Computed values

HSE06+D3(BJ) run on interstitial O near the interface of amorphous HfO2 on monolayer WSe2, 6.8 Å into the amorphous HfO2 from interface 2, bonded to 3 Hf at charge 0, bonded to 3 Hf at charge -2 (remark: one site in one model; shallow levels aren't counted; its depth differs with its charge) finished: stable charge state across the band gap of monolayer WSe2 = -2 e